Simulation summary

compound; symmetry; method; remark; energy relative to the composition-weighted average of Sb2Se3 and As2Se3 in their Pnma forms [meV atom⁻¹]
SbAs3Se6; Pmc21; HSE06+D3; -; 8.786
Sb5As3Se12; Pm; r2SCAN+rVV10; doubtful: it includes the strain energy of another functional's geometry; 12.47